According to DFT-r2SCAN, BaVNiP$_2$ [I$\bar{4}$m2] (+1.6% (110) biaxial strain, out-of-plane dimension fixed) (remark: without LO-TO splitting) has a highest optical phonon frequency at Γ of 399 cm-1. According to DFT-PBEsol, TaMo$_2$VSi$_4$ [Pmm2] has a volume per atom of 14.4 Å³ per atom. At the EAM (force field) level, W$_2$NiAl$_3$ [R$\bar{3}$m] ([0001] axis strained uniaxially by -1.5%) (remark: doubtful: it relaxed to a cell whose proportions differ from the given one's by over 8%; without LO-TO splitting) shows a highest optical phonon frequency at Γ of 465 cm-1. At the DFT (LDA) level, MnSiO$_3$ [Pmma] (fixed CuSiO$_3$ cell) shows a maximum local spin moment of 3.919 μB. At the HSE12s level, Cu$_2$InAlTeSe$_3$ [P1] shows a computed energy gap of 1.57 eV. At the DFT-PBEsol level, HfTiN [P4/nmm] (remark: without LO-TO splitting) shows a highest optical phonon frequency at Γ of 524 cm-1. At the PET-OMat-S+D3(BJ) (machine-learned potential) level, K$_2$Ca$_2$I$_5$Br [Amm2] shows a volume per atom of 37.7 Å³ per atom. At the DFT-HSE06 level, SrMgTl$_2$Cl$_6$ [R$\bar{3}$] shows a frequency of the lowest Γ-point optical mode (negative values denote imaginary frequencies) of 28.51 cm-1. At the DFT-PBEsol level, MoVSe$_4$ [P$\bar{6}$m2] (fixed MoVS$_4$ cell) shows a DOS near E$_F$ (about ±0.2 eV) of 0.357 states/eV per atom, a spin polarization near the Fermi level of -9.20 % and a maximum local spin moment of 0.830 μB. According to DFT-r2SCAN, Cs$_3$Rb$_3$Au$_2$Br$_4$ [C2/m] has a mean high-frequency relative permittivity of 2.787 and a long-wavelength index of refraction (isotropic average) of 1.669. According to DFT (LDA), AgSn$_2$ [I4/mcm] has a volume per atom of 22.3 Å³ per atom. At the DFT-PBEsol level, WVC2 [Pmm2] shows an incompressibility of 346 GPa. At the B1WC level, Zn$_2$Sn$_2$S$_3$Se [Cm] shows a computed energy gap of 1.61 eV. At the DFT-PBEsol level, CdHg$_2$Zn$_3$S$_6$ [P3m1] (remark: doubtful) shows an orientation-averaged phonon thermal conductivity at 300 K of 1.675 W/(m·K), a phonon thermal conductivity along the c-axis at 300 K of 0.749 W/(m·K) and a Tr(κ$_L$)/3 at 300 K with zero isotopic mass variance of 1.706 W/(m·K). According to r²SCAN+rVV10, Cu2HgGeS2Se2 [C2] (remark: doubtful: the gap is so narrow that the bands may be crossed or inverted) has a computed minimum vertical band gap of 0.074 eV. At the DFT-PBEsol level, SbAlPAs [R3m] (remark: without LO-TO splitting) shows a highest optical phonon frequency at Γ of 395 cm-1.